DFT results

r2SCAN predicts that Al₃VSc₂ (R-3m) has a mean Bader basin volume (Sc) of 12.8 Å³, a mean Bader basin volume (V) of 18.1 Å³ and a mean Bader basin volume (Al) of 21.8 Å³.

r2SCAN predicts that AlRu₅Ta₂B₂ (P4/mbm) has a mean Bader basin volume (Ta) of 12.8 Å³, a mean Bader basin volume (Ru) of 16.4 Å³, a mean Bader basin volume (Al) of 5.1 Å³ and a mean Bader basin volume (B) of 7.1 Å³.

r2SCAN predicts that GaTaZr (Fmmm) has a mean Bader basin volume (Zr) of 15.7 Å³, a mean Bader basin volume (Ta) of 20.6 Å³ and a mean Bader basin volume (Ga) of 18.6 Å³.

r2SCAN+U gives CrFr₂F₅ (P4/mmm) a mean Bader basin volume (Fr) of 38.2 Å³, a mean Bader basin volume (Cr) of 7.5 Å³ and a mean Bader basin volume (F) of 15.2 Å³.

r2SCAN+rVV10 predicts that Au₂Sr₈N (C2/m) has a mean Bader basin volume (Sr) of 35.4 Å³, a mean Bader basin volume (Au) of 56.3 Å³ and a mean Bader basin volume (N) of 24.2 Å³.

r2SCAN+rVV10 predicts that Zn₂BiTlCl₈ (R-3) has a mean Bader basin volume (Tl) of 33.1 Å³, a mean Bader basin volume (Bi) of 20.2 Å³, a mean Bader basin volume (Zn) of 12.4 Å³ and a mean Bader basin volume (Cl) of 29.5 Å³.

r2SCAN gives PtBiSe (P2₁3) a mean Bader basin volume (Bi) of 23.7 Å³, a mean Bader basin volume (Pt) of 21.9 Å³ and a mean Bader basin volume (Se) of 23.2 Å³.

r2SCAN+rVV10 predicts that ordered Mg₀.₅Cd₀.₅Se (Pc) has a mean Bader basin volume (Mg) of 6.9 Å³, a mean Bader basin volume (Cd) of 21.3 Å³ and a mean Bader basin volume (Se) of 37.9 Å³.

r2SCAN predicts that Ga₂AuIrBa (P4/mmm) has a mean Bader basin volume (Ba) of 27.2 Å³, a mean Bader basin volume (Ir) of 24.0 Å³, a mean Bader basin volume (Au) of 28.8 Å³ and a mean Bader basin volume (Ga) of 20.8 Å³.

r2SCAN gives Y2GaSi (P21/m) a mean Bader basin volume (Y) of 17.4 Å³, a mean Bader basin volume (Ga) of 27.3 Å³ and a mean Bader basin volume (Si) of 29.1 Å³.

r2SCAN+rVV10 gives La3FeSb (Pm-3m) a mean Bader basin volume (La) of 25.2 Å³, a mean Bader basin volume (Fe) of 17.6 Å³ and a mean Bader basin volume (Sb) of 46.7 Å³.

r2SCAN gives AgIrSr₂C (P4/mmm) a mean Bader basin volume (Sr) of 19.3 Å³, a mean Bader basin volume (Ir) of 30.2 Å³, a mean Bader basin volume (Ag) of 34.3 Å³ and a mean Bader basin volume (C) of 13.9 Å³.

r2SCAN+rVV10 predicts that C₁₂H₁₂N₄S₂ (P2₁/c) has a mean Bader basin volume (C) of 9.7 Å³, a mean Bader basin volume (H) of 6.2 Å³, a mean Bader basin volume (N) of 15.7 Å³ and a mean Bader basin volume (S) of 25.7 Å³.

r2SCAN gives Sn₄Ni (P4/mmm) a mean Bader basin volume (Ni) of 14.8 Å³ and a mean Bader basin volume (Sn) of 25.9 Å³.

r2SCAN gives Ti5Al2C2N (R-3m) a mean Bader basin volume (Ti) of 9.6 Å³, a mean Bader basin volume (Al) of 21.9 Å³, a mean Bader basin volume (C) of 12.6 Å³ and a mean Bader basin volume (N) of 11.5 Å³.

r2SCAN predicts that Au₂CuTa (P4mm) has a mean Bader basin volume (Ta) of 14.9 Å³, a mean Bader basin volume (Cu) of 12.6 Å³ and a mean Bader basin volume (Au) of 18.4 Å³.